First-principles data

When wurtzite AlN with Ca on 4.17% of the cation sites and Ge on 4.17% of the cation sites (stress-free, one quasi-random Al44Ca2Ge2N48 cell) is calculated with DFT-PBEsol, the ε11^S (static, ⊥ c) is 8.56 and the static dielectric constant along c at fixed strain is 10.15.

When cubic TiN (titanium mononitride) [Fm-3m] (under uniaxial tension along [211], all other stress components relaxed) is calculated with DFT-r2SCAN, the ΔV/V0 at 1% tensile strain is 0.5 %, the ΔV/V0 at 2.5% tensile strain is 1.4 %, the ΔV/V0 at 5% tensile strain is 2.8 %, the ΔV/V0 at 7.5% tensile strain is 4.2 %, the ΔV/V0 at 10% tensile strain is 5.7 % and the ΔV/V0 at 12.5% tensile strain is 7.2 %.

We ran HSE06 on r2SCAN geometries on Ga solute atom at an In lattice site near the I2 SF on (0001) of hexagonal InN (indium(III) nitride) [P6_3mc] (net charge 0 e) (remark: not checked against measurements) and found that its E_seg at the site nearest the fault plane, negative for binding is 0.024 eV and its segregation energy at the lowest-energy site near the fault (negative = bound) is -0.001 eV.

We ran optB88-vdW//rev-vdW-DF2 on the reaction NHN* → N2* + H* on Mo(321) (remark: the same calculation in rev-vdW-DF2 missed its lab check) and found that its reaction barrier measured from the adsorbed reactant is 0.72 eV.

We ran DFT-r2SCAN on an isolated 0.72 nm thick (110) slab of cubic Al3Sc (scandium trialuminide) [Pm-3m] (5 atomic planes, Al termination on each side, ordered F adsorption on the top surface at 4.2 atoms nm⁻²) and found that its DOS(EF) normalised by the number of atoms in the conductor is 0.445 states/(eV atom).

We ran scalar-relativistic LDA on a free pair of neutral carbon and phosphorus atoms (lowest electronic state found, relative to the separated-atom limit) (remark: not checked against measurements) and found that its pair interaction energy at an interatomic distance of 0.07 Å is 11617.6 eV, its pair interaction energy at an interatomic distance of 0.1 Å is 6888.4 eV, its pair interaction energy at an interatomic distance of 0.125 Å is 4841.0 eV, its pair interaction energy at an interatomic distance of 0.15 Å is 3581.8 eV, its pair interaction energy at an interatomic distance of 0.2 Å is 2175.3 eV and its pair interaction energy at an interatomic distance of 0.25 Å is 1425.1 eV.

When the 36 Zn atoms in a-InGaZnO (In:Ga:Zn = 5:1:6) (pristine, quenched model 2) is calculated with DFT-r2SCAN (remark: such values missed their lab check; a learned potential made the glass), the mean absolute C_Q(⁶⁷Zn) (all sites) is 20.6 MHz, the average magnitude of C_Q(⁶⁷Zn) for the 29 Zn atoms bonded to 4 O is 21.4 MHz and the average magnitude of C_Q(⁶⁷Zn) for the 7 Zn atoms bonded to 5 O is 17.0 MHz.

When an extra La atom in organosilicate glass (SiCOH) with two methyl groups to three Si (charge +1, mean over cells) is calculated with DFT-r2SCAN (remark: the glass is a bond-switching model; charge or spin leaves the guest in some cells; a saddle is unconfirmed), the Bader charge of lanthanum (La) at the saddle point of the diffusion hop is 2.14 e, the transition-state total magnetic moment for migration is 0 μ_B, the shortest interatomic distance to La at the migration transition state is 2.02 Å and the strain energy of the glass at the transition state of migration is 8.71 eV.